Calculated properties

crystal  case  method  remark  result
CCCC adspecies on the Si termination of NbSi2(10-12)  -  r2SCAN+rVV10//rev-vdW-DF2  the same calculation in rev-vdW-DF2 missed its lab check  formation energy referenced to gas-phase CH4 and H2 6.22 eV
a-InGaZnO (In:Ga:Zn = 1:3:6)  In atom (neighbours O at 2.09, 2.12, 2.16, 2.24 and 2.27 Å; nearest metal Ga at 2.87 Å; 3.78 Å from the defect) at an O vacancy (charge +1; the missing O was bonded to 2 Ga and 1 Zn; nearest metals Ga at 1.7 Å, Ga at 1.7 Å, Zn at 2.0 Å, Zn at 3.1 Å and Zn at 3.5 Å)  HSE06 on r2SCAN geometries  a learned potential made the glass; this form is never the stable one in HSE06  site-projected s spin magnetisation (PAW sphere) 0.004 electrons; p-orbital spin population in the atom's PAW sphere 0.002 electrons; net spin of d character in the atom's projector augmented-wave sphere 0.000 electrons